Calculated properties

Task: estimate the DFT-LDA result for a Cu_Zn center in CdZnSeTe [Pmn21, No. 31] (substitution level 1/8) (remark: doubtful: it includes the strain energy of another functional's geometry).
Answer: substitutional energy 1.4 eV

Q: What does r2SCAN+rVV10 give for a N_O center (site 2 of 2) in kotoite-type Mn3B2O6 (substitution level 1/24) (remark: not the ground state)?
A: The total spin magnetic moment of the cell is 59 μ_B and the largest local magnetic moment (spin contribution) is 4.422 μ_B.